Simulation summary

Task: estimate the DFT-HSE06 result for InB6Sb7 (space group R3).
Answer: calculated Eg (direct) 2.196 eV and hole effective mass mh* harmonically averaged over directions 0.199 m₀

Q: What does rVV10 give for CaVMnP2 (space group I-4m2) (remark: doubtful: it relaxed to a cell whose proportions differ from the given one's by over 8%)?
A: The local orbital moment on the most magnetic species is 0.029 Bohr magnetons, the νH is 0.334, the polycrystalline longitudinal sound velocity is 4.999 km s⁻¹, the transverse sound velocity vt of the polycrystalline aggregate is 2.499 km s⁻¹ and the Debye temperature derived from elastic moduli is 324.7 K.

Q: What does TM give for wurtzite AlN (space group P6_3mc) (applied [1-100]–[11-20] shear of +4.5%) (remark: doubtful: the result may have an error that comes from the set-up or the analysis)?
A: The hole effective mass mh* harmonically averaged over directions is 0.744 m₀.

Task: estimate the OFR2 result for Ti3Se4Te2 (space group C2/m).
Answer: DOS within ~0.2 eV of EF 0.341 states/eV per atom

Task: estimate the DFT-r2SCAN result for Ni8As2P (space group C2/m).
Answer: DOS within ~0.4 eV of EF 0.541 states/eV per atom

Q: What does DFT-PBEsol give for MgGa2GeO6 (space group R-3)?
A: The photon energy at which the absorption coefficient reaches 10 μm⁻¹ is 4.473 eV, the reflectance at 589 nm is 11.17 %, the index of refraction at 589 nm is 2.004, the optical extinction coefficient at a wavelength of 589 nm is 0.000, the index of refraction at 193 nm is 2.292 and the optical extinction coefficient at a wavelength of 193 nm is 0.352.

Q: What does rev-vdW-DF2 give for CdSe (space group Fm-3m)?
A: The B0 is 66 GPa.
Experimentally, it has a bulk modulus of 74 GPa (6-coordinate, high-pressure phase).

Q: What does DFT-PBEsol give for Cd2Si2PAs3 (space group P1) (P1 site ordering, fraction of unlike pairs = 58%)?
A: The atomic volume is 23.3 Å³ per atom.

Task: estimate the DFT-r2SCAN result for Al2Co4Si3Ge (space group Cm) (at p = 10 GPa).
Answer: longest Ge bond length in the first coordination shell 2.762 Å and dilatation ΔV/V -4.679 %

Task: estimate the DFT (LDA) result for HgGe3C2 (space group P3m1).
Answer: DOS within ~0.2 eV of EF 0.297 states/eV per atom

Task: estimate the PBEsol+DMFT result for CrSe (space group Cmcm).
Answer: calculated bandgap 0.00 eV

Q: What does DFT (LDA) give for fluorite-type SnO2 (remark: doubtful: it includes the strain energy of another functional's geometry)?
A: The formation energy from the elements is -1.81 eV per atom.
Experimentally, SnO2 (tetragonal, P42/mnm) has a formation enthalpy of -581 kJ/mol (293 K).